Calculated properties

At the r²SCAN+D3(BJ) level, a neutral Ge vacancy (site 8 of 8) in Sn3Ge8Si (Cm) (36-atom cell) shows a calculated electronic gap between occupied and empty levels of 0.000 eV.

According to PET-OMat-S (machine-learned potential), Sc2RuZn4 (P4/nmm) has a bulk elastic modulus of 98 GPa.

At the hybrid DFT (HSE06) level, a (11-20)-oriented surface of BaRhTeO6 (P312, no. 149) (7.8 Å thick layer) shows a calculated bandgap energy of 0.00 eV.

At the r²SCAN+rVV10 level, Pb2ZnO2Cl2 (C2/m, no. 12) shows a lattice parameter a of 11.50 Å, a b-axis lattice constant of 3.790 Å, a lattice parameter c of 7.483 Å, a volumetric mass density of 6.989 g/cm³, a mean nearest-neighbour (NN) spacing of 2.246 Å and a β (conventional cell) of 121.9 degrees.

According to mBEEF, neutral Mo on the Ta site (Mo_Ta) in TaNbMoP3 (Amm2, no. 38) (30-atom supercell) has a DOS within ~0.4 eV of E_F of 0.333 states/eV per atom.

According to hybrid DFT (HSE06), the (010) surface of Cs2LiSb (Cmcm) (8.7 Å film) has a calculated bandgap energy of 0.66 eV.

At the EAM (force field) level, Ta8Co (I4/mmm, no. 139) shows a VRH shear modulus G of 56.89 GPa, a Hill-averaged Young's modulus of 154.0 GPa, an elastic stiffness coefficient c11 of 207.0 GPa, an elastic stiffness coefficient c12 of 154.7 GPa, an elastic stiffness coefficient c13 of 153.8 GPa and an elastic stiffness coefficient c33 of 241.1 GPa.

According to DFT (r2SCAN), an In substitutional on Si (In_Si) in Cd4SiSe6 (Cc, no. 9) (sublattice concentration 1/4) has a lattice parameter a of 12.96 Å, a b-axis lattice constant of 7.441 Å, a lattice parameter c of 13.08 Å, a mean distance between the dopant and its 4 nearest neighbours of 2.544 Å and a relative variation of the volume per atom of 1.135 %.

According to DFT (PBEsol), SnCd3TeSe3 (Fmm2, no. 42) has a cell volume per atom of 24.4 A^3/atom.

According to DFT (r2SCAN), MoWGa4Sb2O16 (Immm, no. 71) (remark: doubtful: the cells may be in different spin or electronic states, so their differences needn't come from the stated change) has a calculated bandgap energy of 0.00 eV.

According to DFT (PBEsol), a (0 1 0)-oriented surface of Ag2HgSiS3Se (Cm, no. 8) (3.9 Å thick layer) has a VBM depth below vacuum of 5.73 eV.

At the DFT (PBEsol) level, a (11-20)-oriented surface of Cd3ZnS2Te2 (P3m1, no. 156) (10.7 Å thick layer) shows a γ_surf of 0.24 J m-2.